Computed values

HSE06-D3(BJ)//r2SCAN+rVV10 run on a-SiO2 with a surface OH coverage of 4.1 per nm², reaction O-H* + Ru(EtCp)2 → O-Ru(EtCp)* + EtCpH (Ru(EtCp)2 = bis(ethylcyclopentadienyl)ruthenium) at a full inhibitor layer of butanoic acid (bound by nPrCOOH + OH* → C4H7O2* + H2O; 3.4 per nm²), 1.45 nm² cell (remark: not checked against measurements; a higher saddle may lie on the way; one patch of a glass that a learned potential made; the slab has a lower form) finished: transition-state energy relative to the separated reactants = 3.60 eV, reaction barrier from the adsorbed state = 4.50 eV